Simulation summary

| crystal | space group | theory | result |
|---|---|---|---|
| Y4Ni3MnO12 | P-1 | hybrid DFT (HSE06) | theoretical band gap 1.5 eV |
| Rh2Y | Fd-3m | DFT (r2SCAN) | shear modulus 65.9 GPa; Young's modulus 175 GPa; Poisson ratio 0.33; density 9.28 g/cm³; hydrostatic bulk modulus 167 GPa; universal anisotropy index 0.36 |
| Ta3SiS6 | P63/mcm | DFT (r2SCAN) | electrons per atom (filled shells, Ta 5d) 4.0; electrons per atom (filled shells, Si 3p) 1.9; electrons per atom (filled shells, S 3p) 4.4; band centre from the Fermi level (filled shells, S 3p) -4.11 eV |
| Zr2NiSi3 | Fmmm | DFT (r2SCAN) | bulk modulus 156 GPa |